Computed values

We ran r²SCAN on tetragonal ordered FeGa0.5Al0.5 (space group No. 139) (remark: elastically unstable) and found that its crystal density is 6.73 g/cc.

When monoclinic RhIrZn2 intermetallic (space group No. 8) is calculated with r²SCAN, the bulk elastic modulus is 201 GPa.

When monoclinic sodium indium chromium chloride NaIn2CrCl6 (space group No. 14) is calculated with HSE, the highest Cr on-site moment magnitude within atom-centered spheres is 2.74 μ_B.

When monoclinic C7H19Cl2IrOP2 (space group No. 7) is calculated with r2SCAN+rVV10, the phosphorus 3p occupation number per atom is 2.4, the DOS-weighted average of E − E_VBM over occupied P 3p states is -3.46 eV, the oxygen 2p occupation number per atom is 4.4, the DOS-weighted average of E − E_VBM over occupied O 2p states is -5.73 eV, the chlorine 3p occupation number per atom is 5.6 and the DOS-weighted average of E − E_VBM over occupied Cl 3p states is -1.25 eV.

When monoclinic chromium molybdenum oxide Cr2MoO8 (space group No. 8) is calculated with r2SCAN+U+rVV10, the ratio of bulk to shear moduli (K/G) is 1.86, the speed of longitudinal sound waves is 5.54 km s⁻¹, the shear sound velocity is 3.10 km s⁻¹, the Debye-averaged speed of sound is 3.45 km s⁻¹, the Debye temperature is 435 K and the minimum lattice contribution to the thermal conductivity is 1.2 W/mK.

We ran r²SCAN on monoclinic SrMg3Rh intermetallic (space group No. 11) and found that its small-sphere absorption in water over the 400–700 nm range is 25 μm²/μm³ and its small-sphere absorption in water over the 700–1350 nm range is 4.7 μm²/μm³.

When Sr4Cu3Si (space group Pmm2) is calculated with r²SCAN, the worst-axis ρ0λ is 69.8 ×10⁻¹⁶ Ω m² and the spin polarisation of the current is -17 %.

We ran r2SCAN with spin–orbit coupling on C5H6N4OS (space group C2/c) and found that its Eg (r2SCAN+SOC) is 2.60 eV.

We ran r2SCAN+rVV10 on C16H16N2 (space group Cc) and found that its energy above hull (E_hull) is 178 meV atom⁻¹, its cohesive energy is 5.01 eV atom⁻¹ and its crystal density is 1.30 g/cc.

We ran r2SCAN+rVV10 on orthorhombic Rb2LiGeI5 (space group No. 36) and found that its average QTAIM atomic volume of Rb is 29.3 Å^3, its average QTAIM atomic volume of Li is 4.1 Å^3, its average QTAIM atomic volume of Ge is 20.3 Å^3 and its average QTAIM atomic volume of I is 53.0 Å^3.

When cubic iron silicide Fe15Si (space group No. 221) is calculated with r²SCAN, the modulus of rigidity (G) is 66.5 GPa, the Young's modulus is 177 GPa, the Poisson ratio is 0.33, the crystal density is 7.72 g/cc, the bulk modulus (K) is 177 GPa and the A^U is 1.3.

We ran r²SCAN on monoclinic CaAu8Al2 intermetallic (space group No. 12) and found that its main component Vzz of the EFG tensor at Ca is -1.71 ×10²¹ V/m², its asymmetry parameter of the electric field gradient at Ca is 0.18, its abs(CQ) for Ca is 1.69 MHz, its highest Ca NQR frequency is 0.360 MHz, its main component Vzz of the EFG tensor at Al is 1.06 ×10²¹ V/m² and its asymmetry parameter of the electric field gradient at Al is 0.94.

We ran r²SCAN on monoclinic lanthanum dititanate (space group No. 4) and found that its DOS effective mass md* of the conduction band is 2.1 mₑ, its effective density of states for electrons at T = 300 K is 7.8e+19 per cm³, its energy of the next conduction band above the lowest one is 0.07 eV, its mh* is 6.5 mₑ, its valence-band density-of-states effective mass is 6.6 mₑ and its effective valence band density of states (300 K) is 4.2e+20 per cm³.

When monoclinic aluminum metaphosphate (space group No. 9) is calculated with HSE, the calculated E_gap is 7.86 eV.

When K5AuF8 (space group I-4) is calculated with r2SCAN with spin–orbit coupling, the valence-band spin splitting Δv is 27 meV and the CB spin splitting is 0.00 meV.

We ran r²SCAN on tetragonal Cu4Zn3 intermetallic (space group No. 139) and found that its Fermi-level density of states is 0.25 per eV per atom.

We ran r2SCAN+U on orthorhombic magnesium manganese chromium oxide Mg14MnCrO16 (space group No. 47) and found that its ΔEf is -2.87 eV atom⁻¹.

We ran r²SCAN on tetragonal Zr8Pd3Zn intermetallic (space group No. 123) and found that its CIELAB lightness L* is 82, its CIELAB red-green coordinate a* is 2, its b* coordinate in CIELAB colour space is 0.00 and its chroma in the CIE L*a*b* colour space is 2.

When tetragonal SrCuAl intermetallic (space group No. 129) is calculated with r²SCAN, the ΔEf is -0.21 eV atom⁻¹.

We ran r2SCAN+rVV10 on orthorhombic rubidium triiodide (space group No. 62) and found that its main component Vzz of the EFG tensor at Rb is -0.82 ×10²¹ V/m², its asymmetry parameter of the electric field gradient at Rb is 0.16, its abs(CQ) for Rb is 2.66 MHz and its highest Rb NQR frequency is 1.33 MHz.

We ran HSE on cubic palladium hafnium fluoride PdHfF6 (space group No. 225) and found that its calculated E_gap is 4.64 eV.

When hexagonal scandium cobalt silicide ScCo3Si2 (space group No. 191) is calculated with r²SCAN, the abs(CQ) for Co is 20.9 MHz, the highest Co NQR frequency is 4.34 MHz, the main component Vzz of the EFG tensor at Si is -4.70 ×10²¹ V/m² and the asymmetry parameter of the electric field gradient at Si is 0.00.

We ran r²SCAN on CaMg3Al2 (space group C2/m) and found that its ε1 at 633 nm is -17 and its optical dielectric constant (imaginary part, 633 nm) is 27.

When cubic zinc nickel chromium sulfide ZnNiCr4S8 (space group No. 216) is calculated with r²SCAN, the effective valence band density of states (300 K) is 4.9e+19 per cm³, the VB1–VB2 splitting in the spin channel of the VBM is 0.58 eV and the energy separation between the spin-up and spin-down valence-band maxima is 0.26 eV.